Ir thermal ALD on the Ir(111) surface with Ir(acac)3 as the precursor and O2 as the co-reactant, doses: 10 Pa for 2 s then 100 Pa for 10 s, with 5 s purges, acac: acetylacetonate by a mean-field microkinetic model on r2SCAN+rVV10//rev-vdW-DF2 (worse than guessing on published processes) (remark: this model missed its lab check; the model has no sink for the precursor's carbon, so any that stays limits growth; no sign that the precursor is stable) => atomic layer deposition window, upper temperature (scanned 50–400 °C) 400 °C
hydrogenated amorphous carbon (a-C:H) with 36% H (modelled as C96H54), one NH3 molecule by transition-state theory on PBE0-D3(BJ) on r2SCAN+rVV10 geometries (remark: not checked against measurements; the glass is a bond-switching model; may hold only below about 10^4 Pa; for the intact gas, which may also react with the glass; uncertain by an order of magnitude or more; a real film may be far more permeable) => log10 permeability in mol/(m s Pa) at 25 °C (dilute-gas limit, median of 5 cells) -42.6
O vacancy near the interface of SiO2 on 4H-SiC, polar (0001)/(000-1) faces, 1.7 Å into the amorphous SiO2 from interface 2, the C face, (000-1), of 4H-SiC against SiO2, at a site bonded to 2 Si by hybrid DFT (HSE06) (remark: one site in one model; this method missed its lab check) => Fermi-contact term A_iso for Si-29, atom of highest spin density, q = +1 -1074.4 MHz
bare (100) face of TiN, C atom (in C6H18HfN3; bonded to 3 H and N; one of 6 alike) of the adsorbed product of the step Hf(NMe2)4 → Hf(NMe2)3* + NMe2*, coverage 0.86 per nm² by PBEsol ΔSCF on r2SCAN+rVV10 geometries (remark: not checked against measurements; the program warned about the relaxation's electronic state; the product may have lower forms; the hole is probably overscreened in this small cell) => C 1s core-level shift (CLS) referenced to C with 3 H and one N as neighbors in the free Hf(NMe2)4 molecule, with the adsorbate-free substrate's work function added -1.55 eV
Mo (Im-3m, No. 229), He bound to a monovacancy, He next to 14 Mo by DFT (r2SCAN) => shortest He-Mo interatomic distance 2.74 Å, off-centre distance of helium from the closest ideal molybdenum site (vacated) 0.00 Å
single In-for-Ti substitution 1.3 Å under the Al-terminated (110) face of γ-phase TiAl, indices of the four-atom cell by BEEF-vdW on rescaled rev-vdW-DF2 geometries (remark: the same calculation in rev-vdW-DF2 missed its lab check on pure metals) => energy change on replacing one titanium atom with indium drawn from gaseous InH3 less 3/2 H2, the removed atom going to solid titanium -1.59 eV, E_segr from a like site at 4.2 Å depth to this site (negative if exothermic) -0.69 eV
wurtzite ZnO, cobalt incorporated on the zinc sublattice, charge +1, spin 2, about Cs symmetry, nucleus: O with 1 Co at 1.89 Å and 3 Zn at 2.02 to 2.03 Å, 1.89 Å from the atom with the most spin, mean of 3 alike by PBEsol on HSE06 geometries (remark: not a gapped ground state in this method) => isotropic part of the ¹⁷O hyperfine tensor -12.7 MHz, ¹⁷O dipolar hyperfine coupling T (A∥ = a_iso + 2T) -3.28 MHz, local spin population from Voronoi analysis 0.217 electrons
a-Ga2O3, Ga atom (bonded to 4 O at 1.85 to 1.90 Å) (the higher in coupling of 2 such), defect-free, quenched sample 2 by DFT (r2SCAN) (remark: such values missed their lab check; a learned potential made the glass; the sign means little, as η is near 1) => ⁷¹Ga quadrupolar coupling constant C_Q 17.0 MHz, EFG asymmetry parameter η 0.91